Simulation summary

ZrFeNi₄ (No. 216), Cu atom occupying a Ni lattice site (Cu_Ni), sublattice concentration 1/16
functional: SevenNet-0 (machine-learned potential)
substitutional energy: 0.4 eV

SrRuAgP (No. 129)
functional: OFR2
electronic density of states near the Fermi level (within about 0.2 eV): 0.464 states/eV per atom

LiFeMoO₄Cl (No. 11), Ga atom occupying a Fe lattice site (Ga_Fe), sublattice concentration 1/4
functional: EV93
net μ_spin per cell: 11 μB
maximum site-projected spin moment: 3.458 μB

Si₂Se, 2D slab
functional: r2SCAN
electron affinity (EA): 4.7 eV

Pt₃Pd₁₃ (No. 38), neutral vacancy on the Pd sublattice (V_Pd) (site 6 of 7), 32-atom host supercell
functional: PBEsol
electronic density of states near the Fermi level (within about 0.4 eV): 1.606 states/eV per atom

VRuCoGa (110) surface (No. 216), 8.2 Å thick film
functional: LDA
electronic density of states near the Fermi level (within about 0.2 eV): 0.781 states/eV per atom
maximum site-projected spin moment: 0.000 μB

Ba₂SrIn (No. 1)
functional: r2SCAN
electronic density of states near the Fermi level (within about 0.4 eV): 1.149 states/eV per atom

Na₆OTe₂ (10-10) surface (No. 164), 5.9 Å thick film
functional: r2SCAN
electron affinity (EA): 3.4 eV

MgMnIn4Se8 (R3m), S substituting for Se (next to 3 In and 1 Mg), 1 in 16
functional: PBEsol+DMFT
remark: not the ground state
maximum PM-phase persistent d-shell moment: 4.514 μB
max. instantaneous d moment: 4.555 μB

Hf₄SnC₂Se (No. 187), Br atom occupying a Se lattice site (Br_Se), sublattice concentration 1/4
functional: MS0
remark: doubtful: it includes the strain energy of another functional's geometry
substitutional energy: 1.5 eV

SrIrSi (No. 129), neutral Si-on-Ir antisite (Si_Ir), 24-atom cell, chemical potentials of the pure elements
functional: PET-OMat-S (machine-learned potential)
E_form: 2.2 eV

VW₂Si₆ (001) surface (No. 21), 19.3 Å thick film
functional: optB88-vdW
WF: 4.6 eV

BaNi₂Si, film with its surfaces parallel to the (100) planes, thickness ≈ 10 Å
functional: PBEsol
WF: 2.9 eV

MnNiSe₂ (No. 164)
functional: PBEsol+DMFT
maximum PM-phase persistent d-shell moment: 4.124 μB
max. instantaneous d moment: 4.212 μB

CoPS (010) surface (No. 14), 5.3 Å thick film
functional: SG4
VBM depth below vacuum: 4.9 eV

HfSeTe (P1), neutral Se vacancy (site 1 of 5), 30-atom cell, from the pure elements
functional: r2SCAN+D3(BJ)
E_form: 4.2 eV